Crystal & Case & Theory & Al-N bond length in the transition state (breaking bond) [Å] & ν$_{imag}$ of the transition state (magnitude, slab frozen) [cm^-1] & net charge on the adsorbate at the saddle point (Bader partitioning) [e] & E$_{ZPE}$(TS) − E$_{ZPE}$(IS) [eV] \\
\hline
reaction Al(N(CH3)2)(Me-amd)* → Al(Me-amd)* + N(CH3)2* on Al-terminated Ni2Al3(10-11) & Me-amd: N,N'-dimethylacetamidinate & rev-vdW-DF2 & 2.57 & 86 & -2.23 & -0.04 \\